Simulation summary

Compound, Space group, Case, Functional, Remark, Result, experimental value
CaIn2Ge2, P-3m1, -, GGA-PBEsol, -, formation energy from the elements -0.30 eV per atom, -
GaCuRhIr, No. 216, -, GGA-PBEsol, -, bulk modulus B0 240 GPa, -
L12 Rh3V, -, +1.2% uniaxial strain parallel to [001], PET-MAD-S 1.6 (machine-learned potential), without LO-TO splitting, maximum zone-center phonon frequency (no LO-TO splitting) 235 1/cm, -
AgPtC4N4, No. 63, -, mTASK, -, D(E) averaged from about 0.4 eV below to about 0.4 eV above EF 0.268 states/eV per atom, -
MoPd3, I4/mmm, -, GGA-PBEsol, without LO-TO splitting, maximum zone-center phonon frequency (no LO-TO splitting) 226 1/cm, -
LiIrTe2, P-3m1, -, GGA-PBEsol, -, calculated band-gap energy 0.00 eV, -
TiZrSi2, No. 38, -, GGA-PBEsol, -, formation energy from the elements -0.90 eV per atom, -
FeNaO6Cl, No. 149, -, SCAN, doubtful, me* 5.52 m_0, -
Al4SnAs2Se, I-42m, -, GGA-PBEsol, -, bulk modulus B0 60 GPa, -
In4GaPAs4, Imm2, -0.8% uniaxial strain along [010], r²SCAN, -, volume per atom 26.6 Å³/atom, -
Lu2ZnC, P63/mmc, on the lattice of Sc2ZnC, r²SCAN, -, mean nearest-neighbor separation 2.498 Å; mean Lu-site bond distance (CN = 3) 2.322 Å, -
PbB2SO2F2, Cm, -, rVV10, -, bulk modulus B0 50 GPa, -
AlSc4N5, No. 87, -, PET-OMat-S (machine-learned potential), -, Hill shear modulus 146.3 GPa; Hill-averaged Young's modulus 353.2 GPa; single-crystal elastic constant C11 383.2 GPa; single-crystal elastic constant C12 111.6 GPa; single-crystal elastic constant C13 113.4 GPa; single-crystal elastic constant C33 364.4 GPa, -
RhNaSe2, No. 166, -, PET-MAD-S 1.6 (machine-learned potential), -, single-crystal elastic constant C44 27.27 GPa; Hill-averaged Poisson ratio 0.267; isotropic aggregate VP 4.142 km/s; transverse sound velocity vt of the polycrystalline aggregate 2.337 km/s; ΘD (elastic) 283.8 K, -
TiSiO4, No. 30, -, DD-PBE0, -, calculated minimum direct band gap 4.630 eV, -
Ag2BaSiSeS3, No. 8, -, GGA-PBEsol, -, me* 0.20 m_0, -
AlFe3, No. 225, (111) plane strained biaxially by +1.2%, GGA-PBEsol, -, magnetic moment per atom 1.47 Bohr magnetons per atom, unstrained AlFe3 (Fm-3m): saturation moment per atom 1.3 μB
RbScO2, P63/mmc, at 3 GPa, r2SCAN+D3(BJ), -, static k value 14.6, -
WHfN, No. 157, -, HSE, -, calculated band-gap energy 0.00 eV, -
CTe2, No. 205, -, r2SCAN+D3(BJ), -, calculated minimum direct band gap 1.547 eV, -
NiBi2, C2/m, +2.4% uniaxial strain along [001], PET-OMat-S (machine-learned potential), -, minimum optical phonon frequency ω_min at the Γ point (imaginary modes negative) 52.12 1/cm, -
AgRbBr2, No. 166, -, PET-OMat-S (machine-learned potential), -, volume per atom 32.4 Å³/atom, -
galena (PbS), No. 225, (111) plane strained biaxially by +1%, r²SCAN, -, E_strained − E_unstrained 1.370 meV per atom; ⟨σ∥⟩ (tension positive) 0.818 GPa, -
La4Si3GeO14, No. 6, with the lattice vectors of Y4Si3GeO14, HSE, -, calculated minimum direct band gap 6.401 eV, -